We ran RPBE//rev-vdW-DF2 on the decomposition of surface-bound CH3CH2I to surface-bound CH3CHI and H on Ru(0001) with 4.9 coadsorbed C2H5 per nm² (1.02 nm² cell) (remark: the layer has a lower arrangement that the search missed; the barrier may be too high, as the path starts above the reactants' lowest state; the layer rearranges into a higher form than its reference, and a lower one may exist; the search may have missed a lower arrangement of the layer; a reactant or product has no intact minimum; the clean surface's value is doubtful) and found that its change in transition-state energy from the clean surface, with both energies relative to the gas is 2.46 eV.